First-principles data

With r²SCAN, we obtain for TiTa₅C₅ (C2/m) a width of the hyperbolic range of photon energy of 0.00 eV, a chroma C* of 2, a lightness L* of 75, a redness a* of -1, a yellowness b* of 2 and a least plasma energy over polarisations of 3.52 eV. With r²SCAN+rVV10, we obtain for Ba₂ZnIn₃ (Cm) a width of the hyperbolic range of photon energy of 0.00 eV, a chroma C* of 2, a lightness L* of 78.8, a redness a* of 1, a yellowness b* of -2 and a least plasma energy over polarisations of 2.81 eV. Calculations on CaCu2Ga2 (P4/nmm) with r²SCAN yield a width of the hyperbolic range of photon energy of 0.00 eV, a chroma C* of 7, a lightness L* of 89, a redness a* of -2, a yellowness b* of 6 and a least plasma energy over polarisations of 4.48 eV. With r²SCAN, we obtain for YRh₂Zn₃ (P6/mmm) a width of the hyperbolic range of photon energy of 0.00 eV, a chroma C* of 6, a lightness L* of 80, a redness a* of 5, a yellowness b* of 4 and a least plasma energy over polarisations of 4.17 eV. With r²SCAN, we obtain for Ho2Pt5Si2 (P4/mmm) a width of the hyperbolic range of photon energy of 0.00 eV, a chroma C* of 5.6, a lightness L* of 84, a redness a* of -2, a yellowness b* of 5 and a least plasma energy over polarisations of 2.43 eV. Calculations on BaSr₈Ca₄ (I4/m) with r²SCAN yield a width of the hyperbolic range of photon energy of 0.00 eV, a chroma C* of 11, a lightness L* of 86, a redness a* of 0.00, a yellowness b* of 11 and a least plasma energy over polarisations of 2.13 eV. With r²SCAN, we obtain for Pr₂Th₃ (R3̄m) a width of the hyperbolic range of photon energy of 0.00 eV, a chroma C* of 2, a lightness L* of 89, a redness a* of -2, a yellowness b* of -1 and a least plasma energy over polarisations of 4.48 eV. With r²SCAN, we obtain for yttrium disilicide (Cmmm) a width of the hyperbolic range of photon energy of 0.00 eV, a chroma C* of 4, a lightness L* of 82, a redness a* of 1, a yellowness b* of 4 and a least plasma energy over polarisations of 2.81 eV. With r²SCAN, we obtain for Y₂Co₂Zn (Immm) a width of the hyperbolic range of photon energy of 0.00 eV, a chroma C* of 3, a lightness L* of 77.2, a redness a* of 2, a yellowness b* of -1 and a least plasma energy over polarisations of 3.13 eV. Calculations on hexagonal MnPtGa (P6₃/mmc) with r²SCAN yield a width of the hyperbolic range of photon energy of 0.00 eV, a chroma C* of 6, a lightness L* of 77, a redness a* of -3, a yellowness b* of 6 and a least plasma energy over polarisations of 6.56 eV. With r²SCAN, we obtain for TmTaB₄ (P6/mmm) a width of the hyperbolic range of photon energy of 0.00 eV, a chroma C* of 3, a lightness L* of 77.4, a redness a* of 1, a yellowness b* of 3 and a least plasma energy over polarisations of 3.75 eV. With r²SCAN, we obtain for Pd₅Te (C2/m) a width of the hyperbolic range of photon energy of 0.00 eV, a chroma C* of 6, a lightness L* of 80, a redness a* of 1, a yellowness b* of 6 and a least plasma energy over polarisations of 3.05 eV. Calculations on Sc₂Pt₄GaGe (P4/mmm) with r²SCAN yield a width of the hyperbolic range of photon energy of 0.00 eV, a chroma C* of 3, a lightness L* of 81, a redness a* of -1, a yellowness b* of 3 and a least plasma energy over polarisations of 3.28 eV. With r²SCAN, we obtain for PtSbTe (P213) a width of the hyperbolic range of photon energy of 0.00 eV, a chroma C* of 1.7, a lightness L* of 77, a redness a* of -1, a yellowness b* of -1 and a least plasma energy over polarisations of 3.97 eV. Calculations on Mn₃Ni₅ (Cmmm) with r²SCAN yield a width of the hyperbolic range of photon energy of 0.00 eV, a chroma C* of 2, a lightness L* of 85, a redness a* of 0.00, a yellowness b* of 2 and a least plasma energy over polarisations of 3.46 eV. With r²SCAN, we obtain for Au₂InTe₃ (Cc) a width of the hyperbolic range of photon energy of 0.00 eV, a chroma C* of 4.4, a lightness L* of 61, a redness a* of 3, a yellowness b* of 4 and a least plasma energy over polarisations of 2.55 eV.